Computed values

Q: What does r2SCAN give for rhombohedral Y3MgRh8 (R3m)?
A: The free-carrier plasma energy without interband screening is 3.89 eV, the unscreened plasma energy (minimum over polarisation directions) is 3.70 eV, the lowest plasmon energy is 9.75 eV, the −ε′/ε″ (633 nm) is 0.54, the solar absorptance of an opaque sample is 32 % and the daylight transmission at 10 nm thickness is 20 %.

Task: estimate the r2SCAN result for tetragonal MnCoZn2 (I4/mmm).
Answer: shortest Co–Zn bond length 2.48 Å, shortest Mn–Co bond length 2.49 Å and shortest Mn–Zn bond length 2.62 Å

Q: What does r²SCAN+rVV10 give for triclinic C6H8N2O2S (P-1)?
A: The electron effective mass at 22° from [1−11] is 2.1 mₑ, the electron effective mass at 18° from [011] is 3.3 mₑ and the electron effective mass at 15° from the normal to the bc plane is 7.4 mₑ.

Q: What does r2SCAN give for tetragonal SrRhGeSi2 (I4mm)?
A: The strontium electric field gradient (Vzz) is 1.28 ×10²¹ V/m², the asymmetry parameter of the electric field gradient at Sr is 0.00, the modulus of the strontium nuclear quadrupole coupling e²Qq/h is 9.42 MHz, the highest Sr NQR frequency is 1.57 MHz, the rhodium electric field gradient (Vzz) is -1.79 ×10²¹ V/m² and the asymmetry parameter of the electric field gradient at Rh is 0.00.

Q: What does r2SCAN give for orthorhombic Sr2MgCrN4 (Pmmn)?
A: The ⟨V_Bader⟩(Sr) is 17.5 Å^3, the ⟨V_Bader⟩(Mg) is 5.8 Å^3, the ⟨V_Bader⟩(Cr) is 7.9 Å^3 and the ⟨V_Bader⟩(N) is 17.8 Å^3.

Q: What does r²SCAN shifted to the HSE06 gap give for cubic Ba2SrWO6 (Fm-3m)?
A: The energy at which direct absorption first reaches 10 per micrometre is 4.91 eV, the direct absorption coefficient at 589 nm is 0.00 per μm and the maximum theoretical PV efficiency for a 0.5-micrometer-thick absorber (direct absorption only) is 0.0 %.

Task: estimate the r2SCAN result for VZnSn4 (P4/mcc).
Answer: Fermi-level density of states 0.52 per eV per atom

Q: What does r2SCAN give for tetragonal LaCoNiGe2 (I-4m2)?
A: The magnetic moment on the cobalt atom is 1.40 μB and the magnetic moment on the nickel atom is 0.30 μB.